Computed values

Calculations on La2S2Te in P-3m1 with r2SCANh yield a calculated band gap of 2.68 eV.
With HSE06, we obtain for ordered BiSe$_{0.5}$S$_{0.5}$ in R3m a calculated band gap of 0.00 eV.
Calculations on Sc$_{2}$CH$_{2}$ in P$\bar{3}$m1 (at the lattice parameters of Sc$_{2}$CF$_{2}$) with HISS yield a calculated band gap of 0.67 eV.
Calculations on Rh$_{4}$CaP$_{3}$ in P4/mmm with PBEsol+DMFT yield a calculated band gap of 0.00 eV.
With MS1, we obtain for BaNa2La in P4/mmm (on the lattice of BaCa2La) a calculated band gap of 0.00 eV.
Calculations on Mg3CdO4 in Pmmm (on the lattice of Mg3ZnO4) with LDA yield a calculated band gap of 2.24 eV.
Calculations on CaAuO2 in C2/m with DD-RSH-CAM yield a calculated band gap of 2.90 eV.
With HSE06, we obtain for AlZr$_{2}$Sc in P4/mmm a calculated band gap of 0.00 eV.
With mBEEF, we obtain for PtRh$_{2}$Cu$_{3}$ in P3m1 a calculated band gap of 0.00 eV.
Calculations on CdAg$_{2}$GeS$_{3}$Se in Cm with PBEsol yield a calculated band gap of 0.25 eV.
Calculations on BeRb$_{2}$O$_{2}$ in I4/mmm (at the lattice parameters of K$_{2}$BeO$_{2}$) with SCAN yield a calculated band gap of 3.48 eV.
Calculations on ordered Cs$_{0.5}$Rb$_{0.5}$HSe in Pm with DD-PBE0 yield a calculated band gap of 5.02 eV.